## CuPt₄ in C2/m, #12, iron atom occupying a copper lattice site, 1 out of 6
r2SCAN results
spin polarisation near the Fermi level: -5.23 %
cell spin magnetic moment: 7.336 μ_B
largest atomic spin magnetic moment: 3.551 μ_B

## L12 PtNi3 in Pm-3m
LDA results
atomic volume: 11.3 Å3/atom